Compound; Symmetry; Method; Magnetic moment [Bohr magnetons per atom]
AgFe8; I4/mmm; r2SCAN meta-GGA; 2.4